First-principles data

4H-SiC, Ir interstitial (Ir_i), 4H polytype, charge 0, spin 1/2, about C1 symmetry, nucleus: Si with 4 C at 1.80 to 1.89 Å, 5.38 Å from the atom with the most spin by r2SCAN on HSE06 geometries => net spin on the atom (in its Voronoi cell) 0.007 electrons
o-HfO2 (Pca2_1), La-H pair (La_Hf–H_i), charge +1, spin 1/2, about C1 symmetry, nucleus: Hf with 7 O at 2.02 to 2.24 Å, 2.11 Å from the atom with the most spin by hybrid DFT (HSE06) (remark: a lower, rearranged state exists; the electron may be partly the host's own) => net spin on the atom (in its Voronoi cell) -0.012 electrons, net s spin on the atom (in its PAW sphere) -0.001 electrons, net d spin on the atom (in its PAW sphere) -0.011 electrons
cubic Y2O3 (Ia-3), Ni dopant on an Y site (Ni_Y), charge 0, spin 1/2, on the Y site with 6 O at a mean 2.28 Å, about Ci symmetry, nucleus: Y with 6 O at 2.23 to 2.34 Å, 3.96 Å from the atom with the most spin, mean of 2 alike by hybrid DFT (HSE06) => net spin on the atom (in its Voronoi cell) 0.000 electrons, net p spin on the atom (in its PAW sphere) -0.001 electrons
wurtzite AlN (P6_3mc), S-Ti pair (S_N–Ti_Al), charge +1, spin 1/2, about Cs symmetry, nucleus: Al with 4 N at 1.86 to 1.94 Å, 2.76 Å from the atom with the most spin, mean of 2 alike by hybrid DFT (HSE06) => net spin on the atom (in its Voronoi cell) 0.009 electrons, net s spin on the atom (in its PAW sphere) 0.001 electrons, net p spin on the atom (in its PAW sphere) -0.001 electrons, net d spin on the atom (in its PAW sphere) 0.003 electrons
m-ZrO2, Cl-Nb pair (Cl_O–Nb_Zr), charge +1, spin 1/2, on the O site with 3 Zr at a mean 2.09 Å, about C1 symmetry, nucleus: Zr with 7 O at 2.04 to 2.26 Å, 3.35 Å from the atom with the most spin by hybrid DFT (HSE06) => net spin on the atom (in its Voronoi cell) 0.006 electrons, net s spin on the atom (in its PAW sphere) 0.002 electrons, net d spin on the atom (in its PAW sphere) 0.004 electrons
zinc-blende Si0.5Ge0.5, Se dopant on a Si site (Se_Si), an ordered alloy, charge +1, spin 1/2, about Td symmetry, nucleus: Ge with 4 Si at 2.40 Å, 3.93 Å from the atom with the most spin, mean of 12 alike by DD-PBE0 on HSE06 geometries => net spin on the atom (in its Voronoi cell) 0.003 electrons
hafnon (HfSiO4), Si-Y pair (Si_Hf–Y_Hf), charge -2, spin 1/2, about C1 symmetry, nucleus: Si with 3 O at 1.70 to 1.75 Å, part of the defect and with the most spin by r2SCAN on HSE06 geometries => net spin on the atom (in its Voronoi cell) 0.633 electrons
tetragonal SrTiO3 (I4/mcm), Ru on Ti's site, charge +1, spin 3/2, about C1 symmetry, nucleus: Ru with 6 O at 1.90 to 1.96 Å, part of the defect and with the most spin by DD-PBE0 on HSE06 geometries (remark: some of the distortion may be the host's own) => net spin on the atom (in its Voronoi cell) 1.959 electrons
diamond cubic Si, Ge-Se pair (Ge_Si–Se_Si), charge +1, spin 1/2, about C3v symmetry, nucleus: Si with 4 Si at 2.35 to 2.36 Å, 7.93 Å from the atom with the most spin, mean of 3 alike by DD-PBE0 on HSE06 geometries (remark: probably depends on the cell's size) => net spin on the atom (in its Voronoi cell) 0.009 electrons
zinc-blende GaAs (F-43m), Sn on Ga's site next to a vacancy of As, charge +1, spin 1/2, about Cs symmetry, nucleus: Ga with 4 As at 2.45 to 2.46 Å, 4.13 Å from the atom with the most spin, mean of 2 alike by hybrid DFT (HSE06) (remark: this charge is never the stable one) => net spin on the atom (in its Voronoi cell) 0.025 electrons, net s spin on the atom (in its PAW sphere) 0.007 electrons, net p spin on the atom (in its PAW sphere) 0.012 electrons, net d spin on the atom (in its PAW sphere) 0.003 electrons
hexagonal La2O3, Al-Zr pair (Al_La–Zr_La), charge 0, spin 1/2, about Cs symmetry, nucleus: Zr with 5 O at 2.05 to 2.34 Å and 1 Al at 3.12 Å, part of the defect and with the most spin by r2SCAN on HSE06 geometries (remark: this charge is never the stable one) => net spin on the atom (in its Voronoi cell) 0.443 electrons
rutile SnO2 (P4_2/mnm), Nb-Zn pair (Nb_Sn–Zn_Sn), charge +1, spin 1, about C1 symmetry, nucleus: Sn with 6 O at 2.03 to 2.08 Å, 4.7 Å from the atom with the most spin by PBEsol on HSE06 geometries (remark: not a gapped ground state in this method) => net spin on the atom (in its Voronoi cell) -0.001 electrons
ordered Hf0.5Zr0.5O2 (Pc), Sr-Ta pair (Sr_Hf–Ta_Hf), polar orthorhombic phase, Hf and Zr in alternate (001) planes, charge 0, spin 1/2, about C1 symmetry, nucleus: Hf with 7 O at 2.03 to 2.26 Å, 2.08 Å from the atom with the most spin by hybrid DFT (HSE06) (remark: this charge is never the stable one) => net spin on the atom (in its Voronoi cell) -0.014 electrons, net s spin on the atom (in its PAW sphere) -0.001 electrons, net p spin on the atom (in its PAW sphere) -0.001 electrons, net d spin on the atom (in its PAW sphere) -0.013 electrons
wurtzite GaN (P63mc), Ca on Ga's site next to Mn on Ga's site, charge 0, spin 3/2, about Cs symmetry, nucleus: Ga with 4 N at 1.93 to 1.95 Å, 3.23 Å from the atom with the most spin, mean of 2 alike by hybrid DFT (HSE06) => net spin on the atom (in its Voronoi cell) 0.013 electrons, net s spin on the atom (in its PAW sphere) 0.003 electrons, net p spin on the atom (in its PAW sphere) 0.007 electrons, net d spin on the atom (in its PAW sphere) 0.003 electrons
sinoite (Si2N2O), Al-B pair (Al_Si–B_Si), charge +1, spin 3/2, about C1 symmetry, nucleus: Si with 1 O at 1.60 Å and 3 N at 1.70 to 1.77 Å, 3.45 Å from the atom with the most spin by DD-PBE0 on HSE06 geometries => net spin on the atom (in its Voronoi cell) -0.004 electrons
alpha-quartz SiO2 (P3221), Hg on Si's site, charge -1, spin 1/2, about C2 symmetry, nucleus: Si with 4 O at 1.59 to 1.63 Å, 3.21 Å from the atom with the most spin, mean of 2 alike by hybrid DFT (HSE06) => net spin on the atom (in its Voronoi cell) 0.001 electrons, net s spin on the atom (in its PAW sphere) -0.001 electrons, net p spin on the atom (in its PAW sphere) -0.001 electrons, net d spin on the atom (in its PAW sphere) 0.002 electrons
beta-Si3N4, Ge-Hf pair (Ge_Si–Hf_Si), charge -1, spin 1/2, about C1 symmetry, nucleus: Si with 4 N at 1.65 to 1.74 Å, 3.09 Å from the atom with the most spin by PBEsol on HSE06 geometries (remark: this charge is never the stable one) => net spin on the atom (in its Voronoi cell) 0.014 electrons
zinc-blende GaP (F-43m), O-Te pair (O_P–Te_P), charge +1, spin 1/2, about C1 symmetry, nucleus: P with 4 Ga at 2.32 to 2.37 Å, 2.37 Å from the atom with the most spin by PBEsol on HSE06 geometries (remark: this charge is never the stable one) => net spin on the atom (in its Voronoi cell) 0.050 electrons
alpha-Al2O3 (R-3c), Co dopant on an Al site (Co_Al), charge -2, spin 1, about C3 symmetry, nucleus: Co with 6 O at 2.04 to 2.18 Å, part of the defect and with the most spin by DD-PBE0 on HSE06 geometries => net spin on the atom (in its Voronoi cell) 1.895 electrons
diamond-cubic Ge (Fd-3m), Al on Ge's site next to S on Ge's site, at the measured lattice, charge 0, spin 1/2, about C3v symmetry, nucleus: Ge with 4 Ge at 2.45 Å, 3.92 Å from the atom with the most spin, mean of 6 alike by PBEsol on HSE06 geometries (remark: the cell is far too small for this state; sensitive to the k-mesh) => net spin on the atom (in its Voronoi cell) 0.014 electrons
rutile TiO2, Mo dopant on a Ti site (Mo_Ti), charge -1, spin 3/2, about D2h symmetry, nucleus: Ti with 6 O at 1.92 to 2.00 Å, 3.56 Å from the atom with the most spin, mean of 4 alike by PBEsol on HSE06 geometries => net spin on the atom (in its Voronoi cell) 0.067 electrons